formula & space group & system & method & remark & result \\
\hline
Fe5Ge & P-3m1 & no spin & GGA-PBEsol & - & atomic volume 10.6 Å³/atom \\
Ca2Pt2Al & Immm & -1.5% uniaxial strain along [001] & BLYP & - & atomic volume 22.2 Å³/atom \\
Sr4Ga6O12S & I-43m & - & GGA-PBEsol & - & νH 0.397; vL (polycrystal) 5.212 km/s; transverse wave speed cT in a polycrystalline solid 2.153 km/s; θD from elastic constants 274.3 K \\
RbInAsH & P63mc & - & r²SCAN+D3(BJ) & - & theoretical smallest valence-to-conduction band gap at the same k-point 1.113 eV \\
La2NiCdO6 & R3 & R3 order with 71% unlike pairs & r2SCAN meta-GGA & - & energy measured from that of the R-3 ordering with an unlike-pair fraction of 57% 156.3 meV/atom \\
B2 MnRh & - & - & MGGAC & - & power reflection coefficient at 589 nm 55.53 %; RI at 589 nm 2.329; extinction coefficient at 589 nm 3.141; RI at 193 nm 0.841; extinction coefficient at 193 nm 2.200 \\
BaTeBr & Immm & - & r²SCAN+D4 & doubtful: it includes the strain energy of another functional's geometry & formation energy -2.07 eV/atom \\
Sb2Se2Te & R-3m & ε = +2% along [11-20], all other strain components zero & rSCAN & - & theoretical band gap 0.57 eV \\
C6H4BrNO & P21/c & - & HSE06+D3 & doubtful & hole effective mass (harmonic mean over directions) 3.790 m0 \\
CaAgTeI & R-3m & - & PET-MAD-S 1.6+D3(BJ) (machine-learned potential) & - & shear modulus (VRH average) 10.47 GPa; VRH-averaged elastic modulus E 27.43 GPa; C11 48.85 GPa; C12 21.17 GPa; C13 14.07 GPa; C33 29.48 GPa \\
Nb3Ir & Pm-3n & under biaxial strain of +1.2% in the (111) plane & vdW-DF2 & - & DOS within ~0.2 eV of EF 0.742 states/eV per atom \\
VCuAl & P4/nmm & - & GGA-PBEsol & - & DOS within ~0.2 eV of EF 0.542 states/eV per atom \\
Zr2NiS4 & Cm & uniaxial [010] strain of -1.5% & r2SCAN meta-GGA & - & atomic volume 19.2 Å³/atom \\
hexagonal La2O2S & P-3m1 & - & B3PW91 & - & theoretical smallest valence-to-conduction band gap at the same k-point 4.927 eV \\
La2Rh3Zn & R-3m & - & PET-MAD-S 1.6 (machine-learned potential) & - & shear modulus (VRH average) 33.03 GPa; VRH-averaged elastic modulus E 90.04 GPa; C11 157.5 GPa; C12 65.46 GPa; C13 87.51 GPa; C33 207.4 GPa \\
NbCo2B4 & Immm & at the lattice parameters of CrCo2B4 & GGA-PBEsol & - & DOS within ~0.2 eV of EF 0.240 states/eV per atom; shear modulus (VRH average) 266.2 GPa; VRH-averaged elastic modulus E 670.8 GPa; νH 0.260; vL (polycrystal) 10.09 km/s; transverse wave speed cT in a polycrystalline solid 5.741 km/s \\
FeCo3Ni3 & I4mm & - & EAM (force field) & - & shear modulus (VRH average) 66.66 GPa; VRH-averaged elastic modulus E 176.7 GPa; C11 290.0 GPa; C12 69.85 GPa; C13 147.8 GPa; C33 206.8 GPa \\
SbGaO2Se & P4mm & +1.5% biaxial strain in the (001) plane & r2SCAN meta-GGA & - & atomic volume 16.8 Å³/atom \\
selenium monosulfide & P1 & under an applied pressure of 1.5 GPa & r²SCAN+D4 & - & conduction-band effective mass 0.79 m0 \\
OsS2I12 & C2/m & - & rMS-RPBEl & - & magnetic moment 0.13 Bohr magnetons per atom \\
Hf3ZrN4O2 & Amm2 & - & HSE06 hybrid DFT & - & theoretical band gap 2.91 eV \\
NiPtSi2 & Pmn21 & - & r2SCAN meta-GGA & - & unit-cell parameter a 3.484 Å; b lattice parameter 5.366 Å; c-axis lattice parameter 5.814 Å; crystallographic density Dx 9.469 g cm⁻³; nearest-neighbor distance averaged over all atoms 2.347 Å \\
LaCuSb2O7Cl & P4/mmm & under an applied pressure of 3 GPa & r2SCAN meta-GGA & - & relative volume variation -2.087 % \\
CsHI2 & I4/mcm & -1.5% uniaxial strain along [100] & r2SCAN meta-GGA & - & conduction-band effective mass 0.68 m0 \\
W2AuAl & I4/mmm & - & SCAN+rVV10 & - & DOS within ~0.2 eV of EF 0.552 states/eV per atom; average electron speed at the Fermi level 4.784 10⁵ m/s \\
C14H12N2S4 & P-1 & under an applied pressure of 8 GPa & rVV10 & - & unit-cell parameter a 3.624 Å; b lattice parameter 8.298 Å; c-axis lattice parameter 9.823 Å; crystallographic density Dx 1.995 g cm⁻³; nearest-neighbor distance averaged over all atoms 1.199 Å; shortest C nearest-neighbour distance 1.081 Å \\
TiNi6Ge & P4/mmm & - & PET-OMat-S (machine-learned potential) & - & atomic volume 11.5 Å³/atom \\
NiAg4 & Immm & - & optB86b-vdW & - & DOS within ~0.2 eV of EF 0.520 states/eV per atom \\
MoWCoNi2Si4 & C2 & - & GGA-PBEsol & - & atomic volume 13.8 Å³/atom \\
BaAg2IrF8 & P2/m & - & r2SCAN meta-GGA & - & formation energy -2.14 eV/atom \\
Rb2KNb3O9 & P3m1 & under an applied pressure of 6 GPa & r2SCAN meta-GGA & - & atomic volume 12.9 Å³/atom \\
C10H22Cl4Se2Sn & C2/c & under an applied pressure of 0.5 GPa & TM & doubtful & conduction-band effective mass 5.63 m0 \\